DFT results

Compound & System & Theory & Remark & Result \\
\hline
an isolated pair of neutral Ti and Cd atoms & lowest electronic state found, relative to the separate atoms & scalar-relativistic CCSD(T) & not checked against measurements & E$_{int}$ at R = 1.3 Å 42.72 eV; E$_{int}$ at R = 1.4 Å 29.63 eV; E$_{int}$ at R = 1.5 Å 20.63 eV; E$_{int}$ at R = 1.6 Å 14.37 eV; E$_{int}$ at R = 1.8 Å 7.120 eV; E$_{int}$ at R = 2 Å 3.566 eV \\
isolated Si⁰–Zn⁰ atom pair & lowest potential curve found, separated-atom asymptote set to zero & scalar-relativistic LDA & not checked against measurements & E$_{int}$ at R = 1.8 Å 0.363 eV; E$_{int}$ at R = 2 Å -0.950 eV; E$_{int}$ at R = 2.2 Å -1.358 eV \\
isolated Kr⁰–Rb⁰ atom pair & lowest potential curve found, separated-atom asymptote set to zero & scalar-relativistic r²SCAN & not checked against measurements & E$_{int}$ at R = 0.7 Å 675.3 eV; E$_{int}$ at R = 0.8 Å 424.0 eV; E$_{int}$ at R = 0.9 Å 281.5 eV; E$_{int}$ at R = 1 Å 192.3 eV; E$_{int}$ at R = 1.1 Å 133.5 eV; E$_{int}$ at R = 1.2 Å 94.49 eV \\
isolated Ti⁰–Zr⁰ atom pair & lowest potential curve found, separated-atom asymptote set to zero & scalar-relativistic MP2 & not checked against measurements; less sure, as one determinant describes the pair poorly; far from CCSD(T), as second order isn't enough & E$_{int}$ at R = 1.6 Å 0.885 eV; E$_{int}$ at R = 2 Å -4.328 eV \\
isolated Zr⁰–Au⁰ atom pair & lowest potential curve found, separated-atom asymptote set to zero & scalar-relativistic r²SCAN & not checked against measurements & E$_{int}$ at R = 0.8 Å 683.2 eV; E$_{int}$ at R = 0.9 Å 411.7 eV; E$_{int}$ at R = 1 Å 252.5 eV \\
isolated Rb⁰–Y⁰ atom pair & lowest potential curve found, separated-atom asymptote set to zero & scalar-relativistic MP2 & not checked against measurements & E$_{int}$ at R = 1 Å 204.5 eV; E$_{int}$ at R = 1.1 Å 140.2 eV; E$_{int}$ at R = 1.2 Å 97.90 eV; E$_{int}$ at R = 1.3 Å 67.91 eV; E$_{int}$ at R = 1.4 Å 47.78 eV; E$_{int}$ at R = 1.5 Å 34.01 eV \\
isolated O⁰–Ga⁰ atom pair & lowest potential curve found, separated-atom asymptote set to zero & scalar-relativistic LDA & not checked against measurements & E$_{int}$ at R = 0.4 Å 950.3 eV; E$_{int}$ at R = 0.45 Å 666.8 eV; E$_{int}$ at R = 0.5 Å 478.9 eV; E$_{int}$ at R = 0.6 Å 262.8 eV; E$_{int}$ at R = 0.7 Å 153.3 eV; E$_{int}$ at R = 0.8 Å 91.47 eV \\
an isolated pair of neutral Se and Cs atoms & lowest electronic state found, relative to the separate atoms & scalar-relativistic ωB97M-V & not checked against measurements & E$_{int}$ at R = 1.3 Å 74.31 eV; E$_{int}$ at R = 1.4 Å 50.90 eV; E$_{int}$ at R = 1.5 Å 34.71 eV; E$_{int}$ at R = 1.6 Å 23.59 eV; E$_{int}$ at R = 1.8 Å 10.53 eV; E$_{int}$ at R = 2 Å 3.972 eV \\
isolated Na⁰–Br⁰ atom pair & lowest potential curve found, separated-atom asymptote set to zero & scalar-relativistic LDA & not checked against measurements & E$_{int}$ at R = 0.5 Å 788.2 eV; E$_{int}$ at R = 0.6 Å 461.0 eV; E$_{int}$ at R = 0.7 Å 269.8 eV; E$_{int}$ at R = 0.8 Å 160.2 eV; E$_{int}$ at R = 0.9 Å 98.62 eV; E$_{int}$ at R = 1 Å 63.22 eV \\
isolated Mn⁰–Cs⁰ atom pair & lowest potential curve found, separated-atom asymptote set to zero & scalar-relativistic LDA & not checked against measurements & E$_{int}$ at R = 1.3 Å 43.91 eV; E$_{int}$ at R = 1.4 Å 28.45 eV; E$_{int}$ at R = 1.5 Å 18.37 eV; E$_{int}$ at R = 1.6 Å 11.78 eV; E$_{int}$ at R = 1.8 Å 4.794 eV; E$_{int}$ at R = 2 Å 2.067 eV \\
isolated Al⁰–Sr⁰ atom pair & lowest potential curve found, separated-atom asymptote set to zero & scalar-relativistic ωB97M-V & not checked against measurements & E$_{int}$ at R = 1.1 Å 76.45 eV; E$_{int}$ at R = 1.2 Å 53.12 eV; E$_{int}$ at R = 1.3 Å 36.90 eV; E$_{int}$ at R = 1.4 Å 25.86 eV; E$_{int}$ at R = 1.5 Å 18.41 eV; E$_{int}$ at R = 1.6 Å 13.35 eV \\
isolated Xe⁰–Re⁰ atom pair & lowest potential curve found, separated-atom asymptote set to zero & scalar-relativistic CCSD(T) & not checked against measurements & E$_{int}$ at R = 0.5 Å 4299.1 eV; E$_{int}$ at R = 0.6 Å 2384.8 eV; E$_{int}$ at R = 0.7 Å 1380.2 eV; E$_{int}$ at R = 0.8 Å 824.6 eV; E$_{int}$ at R = 0.9 Å 515.3 eV; E$_{int}$ at R = 1 Å 332.0 eV \\